Computed values

r2SCAN+SOC gives a neutral Mo monovacancy (site 2 of 2) in trigonal TiMoSiC3 (P3m1) (48 atoms per supercell) a density of states within about 0.4 eV of the Fermi level of 0.260 states/eV per atom.

MACE-MPA-0 (machine-learned potential) gives a neutral O interstitial in Pd2AuSn (P4/mmm) (32-atom cell, from the pure elements) a formation energy of 0.50 eV.

vdW-DF2 gives a neutral Ga monovacancy (site 2 of 3) in monoclinic Ga3AlNAs3 (Pm) (32-atom supercell, referenced to the pure elements) a formation energy of 1.80 eV.

r2SCAN predicts that a Sb dopant on a Bi site in trigonal Zr6FeBi2 (P31m) (1 of 6 replaced) (remark: doubtful: the cells may differ in a second way, such as a distortion that only some of them made, so their differences needn't come from the stated change) has a density of states within about 0.4 eV of the Fermi level of 0.860 states/eV per atom.